r2SCAN gives tetragonal Fe2ZnGeN4 (I-42m) a calculated energy band gap of 1.44 eV.
HSE06 predicts that monoclinic Si3O4N2H2 (C2/c) has a calculated energy band gap of 6.50 eV.